Calculated properties

formula & system & theory & remark & result \\
\hline
H-terminated Si(100)-(2×1) with one H per dimer atom & reaction Si-H* + SiMe3Cl → Si-SiMe3* + HCl (ligand exchange on a hydrogen-ended surface), 1.18 nm² supercell & RPBE//r²SCAN+rVV10 & not checked against measurements & adsorption energy before reaction (negative if bound) 0.29 eV; reaction energy (from the separated reactants to the separated products) 1.19 eV; reaction energy (from the separated reactants to the adsorbed products, before desorption) 1.76 eV; desorption energy of the gaseous product -0.57 eV \\
dimerized Si$_{0.5}$Ge$_{0.5}$(100)-2×1 with one H adsorbed at each end of every dimer & reaction Si-H* + Zr(NMe2)4 → Si-Zr(NMe2)3* + HNMe2 (ligand exchange on a hydrogen-ended surface), 1.22 nm² supercell & r²SCAN+rVV10 & not checked against measurements; one random arrangement of the alloy & adsorption energy before reaction (negative if bound) -0.69 eV; reaction energy (from the separated reactants to the separated products) -0.26 eV; reaction energy (from the separated reactants to the adsorbed products, before desorption) -0.63 eV; desorption energy of the gaseous product 0.36 eV \\
hydroxylated α-cristobalite SiO$_{2}$(101) (4.9 OH/nm², single silanols) & etch step (*O)3Si(NH2) + HCl(g) → (*O)2SiCl(NH2) + *OH (HCl breaking the Si-O back bond), cell area 1.63 nm² & RPBE//r²SCAN+rVV10 & not checked against measurements & adsorption energy before reaction (negative if bound) -0.05 eV; reaction energy (from the separated reactants to the product) 1.68 eV; reaction energy (from the separated reactants to the product, at the best site found) 0.46 eV \\
Ir (111) surface, no adsorbates & etch step HF(g) → F (on 1 Ir) + H (on 1 Ir) (HF breaking its H-F bond), 1.02 nm² supercell & rev-vdW-DF2//r²SCAN+rVV10 & not checked against measurements & adsorption energy before reaction (negative if bound) -0.13 eV; reaction energy (from the separated reactants to the product) -0.12 eV \\
hydroxylated α-Al2O3(0001), with 15.3 bridging OH per nm² & reaction O-H* + AlMe2(OiPr) → O-AlMe2* + iPrOH (first ligand exchange), cell area 1.37 nm² & HSE06-D3(BJ)//r²SCAN+rVV10 & not checked against measurements & adsorption energy before reaction (negative if bound) -2.33 eV; reaction energy (from the separated reactants to the separated products) -0.80 eV; reaction energy (from the separated reactants to the separated products, at the best site found) -1.25 eV; reaction energy (from the separated reactants to the adsorbed products, before desorption) -2.09 eV; desorption energy of the gaseous product 1.29 eV \\
H-covered GaP(001)-2×2 & reaction SiH4(g) + H* → SiH3* + H2(g) (exchange with a surface group; the molecule's H atom bonds to the surface group's H atom, and the rest of the molecule stays on the surface) at a surface P atom, one H on each dimer, 1.18 nm² cell & r²SCAN+rVV10 & not checked against measurements & adsorption energy before reaction (negative if bound) -0.25 eV; reaction energy (from the separated reactants to the separated products) 0.39 eV; reaction energy (from the separated reactants to the adsorbed products, before desorption) 0.36 eV; desorption energy of the gaseous product 0.03 eV \\
OH-terminated anatase TiO$_{2}$(001) with 4.7 terminal OH groups per nm² & reaction O-H* + MoO2Cl2 → O-MoO2Cl* + HCl (first ligand exchange), 1.28 nm² supercell & r²SCAN+rVV10 & not checked against measurements; a more strongly bound state lies off this path & adsorption energy before reaction (negative if bound) -0.94 eV \\
fluorinated wurtzite ZnO(10-10), with 11.9 F per nm² & ligand transfer F* + Zn(C2H5)2 → C2H5* + ZnF(C2H5), which hands C2H5 to a top Zn atom (originally bonded to 4 F and 1 O), 1.34 nm² cell & RPBE//r²SCAN+rVV10 & not checked against measurements; its electronic state is in doubt; the surface is metastable, as it has a lower form & adsorption energy before reaction (negative if bound) 0.55 eV \\
AlN(10-10) surface with every top-layer Al capped by one NH$_{2}$ and every top-layer N capped by one H & reaction N-AlMe2* + N2H4 → N-AlMe(NHNH2)* + CH4 (co-reactant's ligand exchange; following N-H* + AlMe3 → N-AlMe2* + CH4; the grafted Al is bonded to one N and one NH2 of the surface), 0.93 nm² supercell & rev-vdW-DF2//r²SCAN+rVV10 & not checked against measurements & adsorption energy before reaction (negative if bound) -0.46 eV; reaction energy (from the separated reactants to the separated products) -0.61 eV; reaction energy (from the separated reactants to the separated products, at the best site found) -1.15 eV; reaction energy (from the separated reactants to the adsorbed products, before desorption) -0.76 eV; desorption energy of the gaseous product 0.16 eV \\
Ge(001)-(2×1):H & reaction PH3(g) + H* → PH2* + H2(g) (exchange with a surface group; the two bonds swap partners) at a surface Ge atom, 2.56 nm² supercell & RPBE//r²SCAN+rVV10 & not checked against measurements & adsorption energy before reaction (negative if bound) 0.20 eV; reaction energy (from the separated reactants to the separated products) -0.13 eV; reaction energy (from the separated reactants to the adsorbed products, before desorption) -0.09 eV; desorption energy of the gaseous product -0.05 eV \\
fluorinated monoclinic HfO2(-111), with 18.3 F per nm² & ligand transfer F* + Zn(CH3)2 → CH3* + ZnF(CH3), which hands CH3 to a top Hf atom (originally bonded to 5 F and 3 O), 1.31 nm² cell & HSE06-D3(BJ)//r²SCAN+rVV10 & not checked against measurements; the starting site has a lower form; the surface is metastable, as it has a lower form & adsorption energy before reaction (negative if bound) -0.51 eV; reaction energy (from the separated reactants to the separated products) 1.13 eV; reaction energy (from the separated reactants to the adsorbed products, before desorption) -0.71 eV; desorption energy of the gaseous product 1.84 eV \\
fluorinated (111) facet of bixbyite-phase In$_{2}$O$_{3}$ with 3.4 bridge-bonded F per nm² & etch step HCl(g) → Cl (on 3 In) + H (on 1 O) (HCl splitting its H-Cl bond, starting over In and O), cell area 1.78 nm² & r²SCAN+rVV10 & not checked against measurements & adsorption energy before reaction (negative if bound) -0.43 eV; reaction energy (from the separated reactants to the product) -1.76 eV \\
4H-SiC (000-1) surface with all dangling bonds capped by H & reaction CH3(g) + H* → CH4(g) (abstraction by a radical) at a surface C atom, 0.98 nm² supercell & ωB97M-V//r²SCAN+rVV10 & not checked against measurements & adsorption energy before reaction (negative if bound) -0.12 eV; reaction energy (from the separated reactants to the separated products) -0.21 eV; reaction energy (from the separated reactants to the adsorbed products, before desorption) -0.36 eV; desorption energy of the gaseous product 0.15 eV \\